Calculated properties

r²SCAN predicts that BeFe4B [P4/mcc, #124] has a density of 6.92 g/cm³, an energy above competing phases of 13 meV/atom, a cohesive energy of 4.94 eV/atom and a states at Fermi level of 0.47 per eV per atom. r2SCAN+rVV10 gives BiSiSe3 [R-3, #148] a density of 5.74 g/cm³, an energy above competing phases of -29 meV/atom and a cohesive energy of 3.57 eV/atom. r2SCAN+rVV10 predicts that In2TeS [Pm] has a density of 5.20 g/cm³, an energy above competing phases of 26 meV/atom and a cohesive energy of 3.26 eV/atom. r²SCAN gives Rh2NpGe2 [I4/mmm, #139] a density of 10.91 g/cm³, an energy above competing phases of -68 meV/atom, a cohesive energy of 5.43 eV/atom and a states at Fermi level of 0.45 per eV per atom. PBEsol predicts that ZrCuSiAs [P4/nmm] has a density of 6.81 g/cm³ and a states at Fermi level of 0.16 per eV per atom. r²SCAN predicts that ScYSe2 [R-3m, #166] (without spin polarization) has a density of 5.48 g/cm³, a cohesive energy of 5.20 eV/atom and a states at Fermi level of 0.55 per eV per atom. r²SCAN gives Ca9Rb2Se9 [P4/nmm, #129] a density of 3.03 g/cm³, an energy above competing phases of 46 meV/atom, a cohesive energy of 4.20 eV/atom and a states at Fermi level of 0.16 per eV per atom. r2SCAN+U gives Zn2Ni3AlO8 [P-1] a density of 5.64 g/cm³. r²SCAN predicts that TiMgLi2O4 [P4_122, #91] has a density of 3.51 g/cm³, an energy above competing phases of -4 meV/atom and a cohesive energy of 5.51 eV/atom. r2SCAN+U predicts that Li2MnTeO6 [P-31c] has a density of 4.70 g/cm³ and an energy above competing phases of -39 meV/atom. PBE predicts that Ni3Zr [Pmmn, #59] has a density of 8.34 g/cm³, an energy above competing phases of 44 meV/atom, a cohesive energy of 5.55 eV/atom and a states at Fermi level of 0.47 per eV per atom. When Ni3Zr (P63/mmc) is measured, the density is 8.3 g/cm³. r²SCAN gives K2CoCl4 [P21/m] a density of 2.31 g/cm³, an energy above competing phases of -12 meV/atom and a cohesive energy of 3.41 eV/atom. PBE predicts that nadorite (PbSbO2Cl) has a density of 6.68 g/cm³, an energy above competing phases of -50 meV/atom and a cohesive energy of 3.96 eV/atom. Experiment gives it a density of 7.02 g/cm³ (nadorite). r²SCAN gives Pt3Mg6Ca [P-6m2, #187] a density of 6.22 g/cm³, a cohesive energy of 3.49 eV/atom and a states at Fermi level of 0.357 per eV per atom. r²SCAN gives Ni3K2S2 [R-3m, #166] a density of 3.21 g/cm³, an energy above competing phases of 147 meV/atom, a cohesive energy of 3.67 eV/atom and a states at Fermi level of 0.32 per eV per atom. r2SCAN+rVV10 predicts that Na4SnS4 [P-421c] has a density of 2.69 g/cm³, an energy above competing phases of -26 meV/atom and a cohesive energy of 3.41 eV/atom. In experiments on it, the density is 2.637 g/cm³ (tetragonal, calculated from X-ray cell). r²SCAN gives CuK4O4 [I4/m, #87] a density of 2.95 g/cm³ and a cohesive energy of 3.20 eV/atom. HSE06 predicts that Hg2Pu [P6/mmm, #191] has a density of 14.48 g/cm³. r2SCAN+rVV10 gives Ra3IBr5 [Imm2, #44] a density of 5.31 g/cm³, an energy above competing phases of 51 meV/atom and a cohesive energy of 3.94 eV/atom. r2SCAN+U gives TiCrO3 [P-1, #2] a density of 4.79 g/cm³. r²SCAN gives BaP2N4 [P-31m, #162] a density of 4.58 g/cm³, an energy above competing phases of 7 meV/atom and a cohesive energy of 5.03 eV/atom. r²SCAN gives SrTe2 [I4/mcm, #140] a density of 5.39 g/cm³ and a cohesive energy of 3.45 eV/atom. r2SCAN+rVV10 gives KScS2 [R-3m] a density of 2.71 g/cm³, an energy above competing phases of -102 meV/atom and a cohesive energy of 4.88 eV/atom. PBE predicts that TlCs2I3 [P-3m1, #164] has a density of 4.28 g/cm³, an energy above competing phases of 9 meV/atom and a cohesive energy of 2.50 eV/atom. r2SCAN+U gives Mn2NaO4 [P2/m, #10] a density of 3.82 g/cm³. r²SCAN gives Co4NaCsAs4 [P4/mmm, #123] a density of 6.01 g/cm³, an energy above competing phases of 0 meV/atom, a cohesive energy of 3.55 eV/atom and a states at Fermi level of 0.35 per eV per atom. r²SCAN predicts that BeVO6As [Fdd2, #43] has a density of 2.81 g/cm³, an energy above competing phases of 24 meV/atom and a cohesive energy of 5.26 eV/atom. r²SCAN gives Zr2CuLiS4 [C2/m, #12] a density of 4.61 g/cm³, an energy above competing phases of 107 meV/atom, a cohesive energy of 5.05 eV/atom and a states at Fermi level of 0.34 per eV per atom. r²SCAN gives FeTiAs [P4/nmm, #129] a density of 6.90 g/cm³, an energy above competing phases of 26 meV/atom, a cohesive energy of 4.75 eV/atom and a states at Fermi level of 0.26 per eV per atom. r²SCAN predicts that Ni3Zr3Sb4 [I-43d, #220] has a density of 8.28 g/cm³, an energy above competing phases of 16 meV/atom and a cohesive energy of 4.84 eV/atom. PBEsol predicts that Ru2ZrIn [Fm-3m] has a density of 10.31 g/cm³ and a states at Fermi level of 1.06 per eV per atom. r2SCAN+rVV10 gives VTiO4 [Cm, #8] a density of 4.04 g/cm³, an energy above competing phases of 42 meV/atom and a cohesive energy of 6.53 eV/atom.